First-principles data

At the RPBE ΔSCF on r2SCAN+rVV10 geometries level, a surface Ru atom (bonded to 9 Ru, and to Cl of the adsorbate; 1.2 Å below the adsorbate-free surface's top heavy atom; one of 3 alike) beside reacted InCl3 (split into In (on Ru) and 3 × Cl (on Ru)) on Ru(0001)-(2×2) with 0.25 ML of O in hcp sites (adsorbed at an areal density of 0.99/nm²) (remark: its lab check passed, but had no case like this; other products may be lower) shows a core-level Ru 3d5/2 binding energy (from the Fermi level, calibrated to one measured line) of 279.77 eV and a core-level Ru 3d5/2 binding-energy shift (relative to the substrate's own line) of -0.22 eV.